Computed values

- ScIr3Al2 (P4/mmm): PBEsol energy of formation -0.94 eV/atom
- tetragonal SrBe2P2 (I4/mmm, tetragonal): PBEsol (remark: doubtful) hole mass (harmonic mean over directions) 0.193 m_e
- trigonal CsLiZnF6 (P312, trigonal), keeping the CsLiHgF6 lattice: PBEsol lowest optical phonon at the zone centre (negative if imaginary) 43.24 cm⁻¹
- monoclinic K2GaCoO4 (Pm, monoclinic): LC-ωPBE largest spin moment on one atom 1.806 μB
- monoclinic Ga2Te2BrI (Cm, monoclinic), keeping the Al2Te2BrI lattice: HSE06+D3 (remark: without LO-TO splitting) top optical phonon 295 cm-1
- tetragonal HfIn2Tl (I-4m2, tetragonal): HISS density of states within about 0.2 eV of the Fermi level 0.267 states/eV per atom, mean Fermi velocity 8.995 10⁵ m/s, shear modulus (Hill average) 45.86 GPa, Young's modulus (Hill average) 116.5 GPa, elastic constant C11 132.2 GPa, elastic constant C12 79.81 GPa
- L12 CrPt3 (Pm-3m), -0.75% biaxial strain in the (001) plane: PBEsol (remark: without LO-TO splitting) top optical phonon 212 cm-1
- orthorhombic Ru2Ge (Immm, orthorhombic): RPA@r2SCAN energy of formation 0.07 eV/atom